Computed values

Ni4Ag5 (I4/mmm, tetragonal)
functional: MACE-MPA-0 (machine-learned potential)
remark: without LO-TO splitting
highest-frequency Γ mode without LO–TO splitting: 226 1/cm

RbTe (Pbam), +1.6% uniaxial strain along [100]
functional: PBEsol
remark: without LO-TO splitting
highest-frequency Γ mode without LO–TO splitting: 158 1/cm

CaMg5As4 (P-3m1, trigonal)
functional: PET-MAD-S 1.6 (machine-learned potential)
remark: without LO-TO splitting
highest-frequency Γ mode without LO–TO splitting: 289 1/cm

TaW7 (I4/mmm, tetragonal)
functional: r2SCAN
remark: without LO-TO splitting
highest-frequency Γ mode without LO–TO splitting: 212 1/cm

Cd3SeTe2 (I-4m2)
functional: PBEsol
remark: without LO-TO splitting
highest-frequency Γ mode without LO–TO splitting: 168 1/cm

CaPt2AlSn (P4/nmm)
functional: PET-MAD-S 1.6 (machine-learned potential)
remark: without LO-TO splitting
highest-frequency Γ mode without LO–TO splitting: 303 1/cm

Zr2FeIn (P4/mmm, tetragonal)
functional: PET-OMat-S (machine-learned potential)
remark: without LO-TO splitting
highest-frequency Γ mode without LO–TO splitting: 205 1/cm

Pt5Cu3 (P4/mmm, tetragonal)
functional: MACE-MPA-0 (machine-learned potential)
remark: without LO-TO splitting
highest-frequency Γ mode without LO–TO splitting: 203 1/cm

FePt3Co12 (P4/mmm)
functional: MACE-MPA-0 (machine-learned potential)
remark: without LO-TO splitting
highest-frequency Γ mode without LO–TO splitting: 213 1/cm

Hf4Zr2InBi2 (Amm2)
functional: MACE-MPA-0 (machine-learned potential)
remark: without LO-TO splitting
highest-frequency Γ mode without LO–TO splitting: 196 1/cm

BeHg3S2Se2 (R3m)
functional: r2SCAN
remark: without LO-TO splitting
highest-frequency Γ mode without LO–TO splitting: 595 1/cm

NbMo (Pm-3m, cubic), uniaxial [110] strain of -3%
functional: PET-OMAD-S (machine-learned potential)
remark: without LO-TO splitting
highest-frequency Γ mode without LO–TO splitting: 251 1/cm

CoMoSe4 (P2/c, monoclinic)
functional: PET-OMat-S (machine-learned potential)
remark: without LO-TO splitting
highest-frequency Γ mode without LO–TO splitting: 277 1/cm

Pd4In3Sn3 (P2/c, monoclinic)
functional: PET-OMat-S (machine-learned potential)
remark: without LO-TO splitting
highest-frequency Γ mode without LO–TO splitting: 171 1/cm

Ba2SrTi3O9 (Cm, monoclinic)
functional: rigid-ion Morse (force field)
remark: doubtful; without LO-TO splitting
highest-frequency Γ mode without LO–TO splitting: 695 1/cm

CdBe2HgS4 (I-42m, tetragonal)
functional: PET-OMat-S (machine-learned potential)
remark: without LO-TO splitting
highest-frequency Γ mode without LO–TO splitting: 524 1/cm